DFT results

Crystal & Symmetry & System & Theory & Workfunction [eV] \\
\hline
ScNiCu & Imma & (103) surface, no spin & r2SCAN & 3.82 \\
Re2B3 & P63/mmc & (10-12) surface & r2SCAN & 4.85 \\
(103)-oriented ThCr2Si2-type YIr$_{2}$Si$_{2}$ surface & - & - & PBEsol & 4.41 \\
hexagonal SrNi$_{2}$Ge (strontium nickel germanide) & No. 194 & (11-24) surface plane, spin-unpolarized & r2SCAN & 3.28 \\
Pt3Ge2 & Cmcm & (130) surface & PBEsol & 5.02 \\
tongbaite (trichromium dicarbide) & - & (100) surface plane, spin-unpolarized & PBEsol & 4.08 \\
Ta3C2 & R-3m & (0001) surface & r2SCAN & 4.89 \\
(100)-oriented tetragonal Sc-Rh-In compound ScRh$_{4}$In$_{3}$ surface & No. 139 & - & r2SCAN & 4.54 \\